## In8SeSTe6 in Cmm2, at 3 GPa
r2SCAN results
a: 6.971 angstrom
unit cell dimension b: 11.54 angstrom
lattice parameter c: 11.47 angstrom
mass per unit volume: 6.462 g/cm^3
average nearest-neighbour interatomic distance: 2.868 angstrom
shortest center-to-vertex distance in the Te coordination polyhedron: 2.799 angstrom